Computed values

Calculations on Zr₂Ru₆C (space group Fm-3m) (lattice fixed to that of Ti₂Ru₆C) with PBEsol yield a reflectance at 589 nm of 45.91 %, a refractive index at 589 nm of 3.519, an extinction coefficient at 589 nm of 2.367, a refractive index at 193 nm of 1.453 and an extinction coefficient at 193 nm of 2.519. Calculations on Zr₂Al₃ (space group Fdd2) ((001)-plane biaxial strain: -3%) with r2SCAN yield a reflectance at 589 nm of 50.53 %, a refractive index at 589 nm of 3.522, an extinction coefficient at 589 nm of 2.834, a refractive index at 193 nm of 1.747 and an extinction coefficient at 193 nm of 2.692. With TPSS, we obtain for Zr₂MoSi₂ (space group P4/mbm) a reflectance at 589 nm of 54.13 %, a refractive index at 589 nm of 3.761, an extinction coefficient at 589 nm of 3.183, a refractive index at 193 nm of 2.290 and an extinction coefficient at 193 nm of 2.493. Calculations on Tl₄CdHgTe₄ (space group P2/m) with PBEsol yield a reflectance at 589 nm of 50.92 %, a refractive index at 589 nm of 4.702, a refractive index at 193 nm of 0.897 and an extinction coefficient at 193 nm of 1.738. With r2SCAN+D3(BJ), we obtain for TiS₅ (space group Cmcm) a reflectance at 589 nm of 35.91 %, a refractive index at 589 nm of 3.175, an extinction coefficient at 589 nm of 1.544, a refractive index at 193 nm of 1.468 and an extinction coefficient at 193 nm of 1.586. With LDA, we obtain for Ba₂MgSeO₆ (space group Fm-3m) a reflectance at 589 nm of 14.65 %, a refractive index at 589 nm of 2.215, an extinction coefficient at 589 nm of 0.211, a refractive index at 193 nm of 2.461 and an extinction coefficient at 193 nm of 0.433. Calculations on Fe₅CoZn₂ (space group Pbam) with BEEF-vdW yield a reflectance at 589 nm of 65.05 %, a refractive index at 589 nm of 2.702, an extinction coefficient at 589 nm of 4.149, a refractive index at 193 nm of 1.419 and an extinction coefficient at 193 nm of 1.837. With mBEEF, we obtain for gamma-Nb₅Si₃ a reflectance at 589 nm of 57.70 %, a refractive index at 589 nm of 3.755, an extinction coefficient at 589 nm of 3.591, a refractive index at 193 nm of 2.009 and an extinction coefficient at 193 nm of 2.269. With r2SCAN+rVV10, we obtain for NbAg₃ (space group P4/nmm) a reflectance at 589 nm of 66.93 %, a refractive index at 589 nm of 2.063, an extinction coefficient at 589 nm of 3.946, a refractive index at 193 nm of 1.045 and an extinction coefficient at 193 nm of 1.788. Calculations on MnCo2Ge (space group Fm-3m) (+1.6% biaxial strain in the (001) plane, other dimensions held) with r2SCAN yield a reflectance at 589 nm of 43.36 %, a refractive index at 589 nm of 4.333, an extinction coefficient at 589 nm of 1.470, a refractive index at 193 nm of 2.064 and an extinction coefficient at 193 nm of 1.785. With r2SCAN, we obtain for Cu₃Sn (space group P6₃/mmc) ((11-20)-plane biaxial strain: -1.2%) a reflectance at 589 nm of 60.04 %, a refractive index at 589 nm of 2.890, an extinction coefficient at 589 nm of 3.714, a refractive index at 193 nm of 1.273 and an extinction coefficient at 193 nm of 2.057. Calculations on Zr₂Ta₂NbCo (space group C2/m) with r2SCAN yield a reflectance at 589 nm of 65.20 %, a refractive index at 589 nm of 3.335, an extinction coefficient at 589 nm of 4.420, a refractive index at 193 nm of 1.397 and an extinction coefficient at 193 nm of 2.476. Calculations on MoPt₂Co (space group Cmcm) with PBEsol yield a reflectance at 589 nm of 65.42 %, a refractive index at 589 nm of 4.630, an extinction coefficient at 589 nm of 4.676, a refractive index at 193 nm of 1.182 and an extinction coefficient at 193 nm of 2.258. Calculations on Mg₇MnO₈ (space group P4/mmm) (uniaxially strained by -1% along [110]) with PBEsol yield a reflectance at 589 nm of 9.227 %, a refractive index at 589 nm of 1.873, an extinction coefficient at 589 nm of 0.003, a refractive index at 193 nm of 2.005 and an extinction coefficient at 193 nm of 0.489. With PBEsol, we obtain for AgVO₃ (space group C2/m) (remark: doubtful: two programs disagree under PBEsol) a reflectance at 589 nm of 28.88 %, a refractive index at 589 nm of 3.228 and an extinction coefficient at 193 nm of 1.296. With r2SCAN, we obtain for Cu₄Ga₃Sn₃ (space group P3m1) a reflectance at 589 nm of 75.73 %, a refractive index at 589 nm of 2.628, an extinction coefficient at 589 nm of 5.491, a refractive index at 193 nm of 0.714 and an extinction coefficient at 193 nm of 2.091. Calculations on Ta₂NbWCo₈ (space group P-4m2) with PBEsol (remark: doubtful: two programs disagree under PBEsol) yield a reflectance at 589 nm of 55.92 %, an extinction coefficient at 589 nm of 3.271 and an extinction coefficient at 193 nm of 2.253. With PBEsol, we obtain for Cu₅AgP (space group P4/mmm) (sheared by +6.75% between the [110] and [001] axes) a reflectance at 589 nm of 61.66 %, a refractive index at 589 nm of 2.100, an extinction coefficient at 589 nm of 3.506, a refractive index at 193 nm of 1.204 and an extinction coefficient at 193 nm of 1.687. With rev-vdW-DF2, we obtain for FeNiSe (space group P-3m1) a reflectance at 589 nm of 51.32 %, a refractive index at 589 nm of 2.868, an extinction coefficient at 589 nm of 2.933, a refractive index at 193 nm of 1.773 and an extinction coefficient at 193 nm of 1.648. With r2SCAN, we obtain for inverse perovskite Sc₃InN (uniaxially strained by +0.5% along [001]) a reflectance at 589 nm of 44.97 %, a refractive index at 589 nm of 3.376, an extinction coefficient at 589 nm of 2.321, a refractive index at 193 nm of 1.162 and an extinction coefficient at 193 nm of 2.067. With PBEsol, we obtain for Ga₃B₃As₄Sb₂ (space group P3m1) (lattice fixed to that of Al₃B₃As₄Sb₂) a reflectance at 589 nm of 39.30 %, a refractive index at 589 nm of 4.179, an extinction coefficient at 589 nm of 0.844, a refractive index at 193 nm of 1.109 and an extinction coefficient at 193 nm of 2.776. Calculations on L12 NbAl₃ with PBEsol yield a reflectance at 589 nm of 52.90 %, a refractive index at 589 nm of 2.002, an extinction coefficient at 589 nm of 2.827, a refractive index at 193 nm of 1.584 and an extinction coefficient at 193 nm of 3.048. With MS-PBEl, we obtain for AsP₃ (space group R3m) a reflectance at 589 nm of 37.87 %, a refractive index at 589 nm of 3.838, an extinction coefficient at 589 nm of 1.142, a refractive index at 193 nm of 1.456 and an extinction coefficient at 193 nm of 2.967. Calculations on ZrRuSi (space group P-62m) with LAK (remark: doubtful: the k-mesh, or the interpolation on it, may be too coarse) yield a reflectance at 589 nm of 52.85 %, a refractive index at 589 nm of 4.398 and an extinction coefficient at 589 nm of 2.858.